Computed values

Within ωB97M-V/SMD//B3LYP-D4, the wet-etch intermediate for aqueous cleavage of the Si-Ge bond in SiH2(GeH3)-GeH3, a cluster model of SiGe, by water (4 further explicit waters, in pure water, direct path with no adduct; at this point: with the bond broken and a new group on the center) is found to have an intrinsic atomic orbital charge on the central Si of 0.89 e, an intrinsic atomic orbital charge on the leaving Ge of -0.33 e and a Si-O Wiberg bond order (new bond) of 0.74. Within ωB97M-V/SMD//B3LYP-D4, the third transition state in the aqueous cleavage of the Si-Si bond of Si(OH)3-Si(SiH3)3 (a cluster model of silicon) by HF (3 further explicit waters, etchant at 1 mol/L, associative path; at this point: H transfer) is found to have an intrinsic atomic orbital charge on the central Si of 2.01 e and an intrinsic atomic orbital charge on the leaving Si of -0.41 e. Within ωB97M-V/SMD//B3LYP-D4, the second transition state in the aqueous cleavage of the Si-Sb bond of SiH2(OH)-SbH2 (a cluster model of antimony-doped silicon) by OH⁻ with N(CH3)4⁺ (3 further explicit waters, etchant at 1 mol/L, its parts already together, direct path with no adduct; at this point: H transfer) is found to have an intrinsic atomic orbital charge on the central Si of 1.35 e and an intrinsic atomic orbital charge on the leaving Sb of -0.18 e. Within ωB97M-V/SMD//B3LYP-D4, the third transition state in the aqueous cleavage of the Si-Si bond of SiF-Si at a corner of a ten-atom cage cut from silicon and capped with H, as on a (111) face (a cluster model of silicon) by acid hydrolysis with H3O⁺ (3 further explicit waters, etchant at 1 mol/L, associative path; at this point: 2 H transfers) is found to have an intrinsic atomic orbital charge on the central Si of 1.13 e and an intrinsic atomic orbital charge on the leaving Si of -0.16 e. the 3rd TS for Si-Ge cleavage with OH⁻(aq) as the etching species and the Si(GeH3)(OH)2-GeH3 cluster standing in for SiGe (4 further explicit waters, etchant at 1 mol/L, associative path; at this point: H transfer) was studied in ωB97M-V/SMD//B3LYP-D4, where its intrinsic atomic orbital charge on the central Si equals 1.53 e and its intrinsic atomic orbital charge on the leaving Ge equals -0.09 e. Within ωB97M-V/SMD//B3LYP-D4, the second intermediate in the aqueous cleavage of the Si-Si bond of SiF-Si across the dimer of a nine-atom cage cut from Si(100) and capped with H (a cluster model of silicon) by water (3 further explicit waters, in pure water, associative path; at this point: with the bond broken and a new group on the center) is found to have an intrinsic atomic orbital charge on the central Si of 1.12 e, an intrinsic atomic orbital charge on the leaving Si of -0.39 e and a Si-O Wiberg bond order (new bond) of 0.72. Within ωB97M-V/SMD//B3LYP-D4, the second intermediate in the aqueous cleavage of the Si-Si bond of Si(OH)3-SiH(SiH3)2 (a cluster model of silicon) by water (3 further explicit waters, in pure water, associative path; at this point: with the bond broken and a new group on the center) is found to have an intrinsic atomic orbital charge on the central Si of 1.95 e and an intrinsic atomic orbital charge on the leaving Si of -0.42 e. the third transition state in the aqueous cleavage of the Si-Ge bond of Si(OH)-Ge at a corner of a ten-atom cage cut from silicon and capped with H, as on a (111) face, with Si elsewhere (a cluster model of SiGe) by HF2⁻ (3 further explicit waters, etchant at 1 mol/L, associative path; at this point: H transfer) was studied in ωB97M-V/SMD//B3LYP-D4, where its intrinsic atomic orbital charge on the central Si equals 1.13 e and its intrinsic atomic orbital charge on the leaving Ge equals -0.14 e. Within ωB97M-V/SMD//B3LYP-D4, the 3rd TS for Si-Ge cleavage with OH⁻(aq) as the etching species and the Si(OH)F2-GeH3 cluster standing in for SiGe (3 further explicit waters, etchant at 1 mol/L, associative path; at this point: H transfer) is found to have an intrinsic atomic orbital charge on the central Si of 2.02 e and an intrinsic atomic orbital charge on the leaving Ge of -0.14 e. the second intermediate in the aqueous cleavage of the Si-Ge bond of Si(SiH3)2(OH)-GeH3 (a cluster model of SiGe) by OH⁻ (3 further explicit waters, etchant at 1 mol/L, associative path; at this point: with the bond broken and a new group on the center) was studied in ωB97M-V/SMD//B3LYP-D4, where its intrinsic atomic orbital charge on the central Si equals 1.06 e and its intrinsic atomic orbital charge on the leaving Ge equals -0.36 e. Within ωB97M-V/SMD//B3LYP-D4, the third transition state in the aqueous cleavage of the Si-Si bond of SiH3-SiH3 (a cluster model of silicon) by OH⁻ (2 further explicit waters, etchant at 1 mol/L, associative path; at this point: H transfer) is found to have an intrinsic atomic orbital charge on the central Si of 1.01 e and an intrinsic atomic orbital charge on the leaving Si of -0.03 e. the second intermediate (Int2) for NH2O⁻ attack on SiH3-GeH3 (a cluster representing SiGe) leading to Si–Ge bond rupture in water (3 further explicit waters, etchant at 1 mol/L, associative path; at this point: with the bond broken and a new group on the center) was studied in ωB97M-V/SMD//B3LYP-D4, where its intrinsic atomic orbital charge on the central Si equals 0.99 e, its intrinsic atomic orbital charge on the leaving Ge equals -0.39 e and its Si-O Wiberg bond order (new bond) equals 0.68. Within ωB97M-V/SMD//B3LYP-D4, the third intermediate in the aqueous cleavage of the Si-Ge bond of Si(OH)F2-GeH3 (a cluster model of SiGe) by HF2⁻ (3 further explicit waters, etchant at 1 mol/L, associative path; at this point: with the bond broken and a new group on the center) is found to have an intrinsic atomic orbital charge on the central Si of 2.08 e and an intrinsic atomic orbital charge on the leaving Ge of -0.37 e. Within ωB97M-V/SMD//B3LYP-D4, the third intermediate in the aqueous cleavage of the Si-Si bond of Si(SiH3)F2-SiH3 (a cluster model of silicon) by F⁻ (6 further explicit waters, etchant at 1 mol/L, associative path; at this point: with the bond broken and a new group on the center) is found to have an intrinsic atomic orbital charge on the central Si of 1.65 e, an intrinsic atomic orbital charge on the leaving Si of -0.26 e and a Si-O Wiberg bond order (new bond) of 0.68.